Within mBJ, WNiSr<sub>2</sub>O<sub>6</sub> [Fm-3m, cubic] (same cell size and shape as Ba<sub>2</sub>NiWO<sub>6</sub>) (remark: doubtful) is found to have a mean electron effective mass of 3.09 m_e.
Al<sub>2</sub>MgO<sub>4</sub> [R3m, rhombohedral] (-0.5% equibiaxial strain in (0001)) was studied in PBE, where its mean electron effective mass equals 0.37 m_e.
SnZrCa<sub>2</sub>O<sub>6</sub> [Amm2, orthorhombic] was studied in BLYP, where its mean electron effective mass equals 0.56 m_e.
Lu4Ti3O12 [R-3] (-2% biaxial strain in the (0001) plane) was studied in r2SCAN (remark: doubtful), where its mean electron effective mass equals 1.67 m_e.
MgCs<sub>4</sub>As<sub>2</sub>Cl<sub>12</sub> [R-3m, rhombohedral] (+1% equibiaxial strain in (10-10)) was studied in PBE+D3(BJ) (remark: doubtful), where its mean electron effective mass equals 0.56 m_e.
AlGa<sub>2</sub>InO<sub>6</sub> [R3, rhombohedral] was studied in PBE, where its mean electron effective mass equals 0.23 m_e.
Within PBE, Sr2ScTaO6 [P4/mmm] (+1.8% shear strain between [110] and [001]) (remark: doubtful) is found to have a mean electron effective mass of 0.45 m_e.
Within GFN1-xTB (tight binding), HfSi<sub>7</sub>C<sub>8</sub> [P3m1, trigonal] is found to have a mean electron effective mass of 4.97 m_e.
SnSi<sub>6</sub>C<sub>7</sub> [R3m, rhombohedral] (uniaxial strain ε = -2.25% along [0001]) was studied in PBEsol+D3, where its mean electron effective mass equals 0.39 m_e.
Within PBEsol, HfAl<sub>2</sub>BaO<sub>6</sub> [I-42m, tetragonal] is found to have a mean electron effective mass of 1.80 m_e.
Within PBE+U, TiZrPb<sub>2</sub>O<sub>6</sub> [Amm2, orthorhombic] (-1.5% equibiaxial strain in (001)) is found to have a mean electron effective mass of 0.34 m_e.
B<sub>2</sub>NP [P-6m2, hexagonal] (at 2 gigapascals) was studied in GLLB-SC, where its mean electron effective mass equals 0.10 m_e.